First-principles data

Ca2Ir2ZnIn3 [Cm]
functional: r2SCAN
elastic constant C46: 2.3 GPa